First-principles data

[transition-state theory on r2SCAN+rVV10 (no better than guessing on published processes)] bare NiSi(010), in the setting Pnma, whose b is the shortest axis versus amorphous SiO2 with 4.1 OH per nm², initial uptake of tricarbonyl(trimethylenemethane)ruthenium after the inhibitor aniline (100 Pa; a full layer wherever it stays), p_precursor = 10 Pa (remark: this method missed its lab check on sticking probabilities; first steps on ideal surfaces, not a film's selectivity; one patch of a glass that a learned potential made; the limits are for a further step that takes 1 s or no time; the reference surface relaxed to a lower form; the slab has a lower form; this approach missed its lab check on selectivity; uptake on NiSi(010) is rough): lower end of the estimated range of log10 of the NiSi(010) versus SiO2 uptake-rate ratio at 150 °C = -13.8, lower end of the estimated range of log10 of the NiSi(010) versus SiO2 uptake-rate ratio at 250 °C = -13.9, lower end of the estimated range of log10 of the NiSi(010) versus SiO2 uptake-rate ratio at 350 °C = -13.9, upper end of the estimated range of log10 of the NiSi(010)-to-SiO2 uptake rate ratio at 150 °C = -3.1, upper end of the estimated range of log10 of the NiSi(010)-to-SiO2 uptake rate ratio at 250 °C = -1.2, upper end of the estimated range of log10 of the NiSi(010)-to-SiO2 uptake rate ratio at 350 °C = 0.8